DFT results

When H interstitial defect in the vicinity of the monoclinic ZrO2(001)/a-SiO2 interface (in monoclinic-phase ZrO2 at 4.7 Å from interface 1, the +1 state bonding to 1 O and the -1 state to 3 Zr) is calculated with HISS (remark: one site in one model; shallow levels aren't counted), the stable charge state with the Fermi level at the VBM of monoclinic ZrO2 is 1 e and the stable charge state at E_F = E_CBM of monoclinic ZrO2 is -1 e.